First-principles data

tantalum ruthenium silicide (TaRu3Si2) (P4/mmm) by PET-OMat-S (machine-learned potential) → bulk modulus 241 GPa